Calculated properties

SCAN0 run on monoclinic Sr2GeS4 (space group P21/m), Ca replacing Sr (Ca_Sr) (site 2 of 2), site fraction 1/8 finished: theoretical widest band gap in the vicinity of the Fermi level = 4.250 eV, theoretical highest occupied to lowest unoccupied eigenvalue gap = 4.250 eV
RS-DDH run on orthorhombic MgCd7Te8 (space group Fmm2), neutral Te-site vacancy (V_Te) (site 3 of 4), supercell size: 32 atoms finished: theoretical widest band gap in the vicinity of the Fermi level = 1.866 eV, theoretical highest occupied to lowest unoccupied eigenvalue gap = 1.866 eV